{"compound": "wurtzite AlN", "space_group": "P63mc", "system": "Os on Al's site, charge 0, spin 1/2, about Cs symmetry, nucleus: Al with 4 N at 1.85 to 1.89 Å, 3.26 Å from the atom with the most spin, mean of 2 alike", "method": "HSE06", "remark": "the isotropic part lacks core polarization", "smallest-magnitude principal component of A(²⁷Al) [MHz]": 28.9, "intermediate-magnitude principal value of the ²⁷Al hyperfine tensor [MHz]": 29.4, "²⁷Al principal hyperfine constant Aii (largest in magnitude) [MHz]": 35.6}
{"compound": "alpha-aluminum oxide", "space_group": "R3̄c", "system": "Cl–Y defect pair (Cl_O–Y_Al), charge +2, spin 1/2, about C1 symmetry, nucleus: Al with 5 O at 1.78 to 2.02 Å, 2.37 Å from the atom with the most spin", "method": "HSE06", "remark": "the isotropic part lacks core polarization", "smallest-magnitude principal component of A(²⁷Al) [MHz]": -14.2, "intermediate-magnitude principal value of the ²⁷Al hyperfine tensor [MHz]": -15.1, "²⁷Al principal hyperfine constant Aii (largest in magnitude) [MHz]": -15.7}